Computed values

Formula; Space group; System; Theory; Remark; Result
Cl6MgRbRh (11-20) surface; P312, trigonal; 12.5 Å film; HISS; -; computed smallest valence-to-conduction band gap at the same k-point 3.421 eV
CoRh (110) surface; P4mm, tetragonal; 3.7 Å film; r2SCAN; doubtful; vacuum work function 4.7 eV
FeNbSe2; P21/c, monoclinic; sheet, 1 layer; r²SCAN+D3(BJ); -; vacuum work function 4.7 eV
Na2ThF6; P-31m; -; PET-MAD-S 1.6 (machine-learned potential); without LO-TO splitting; maximum zone-center phonon frequency (no LO-TO splitting) 501 1/cm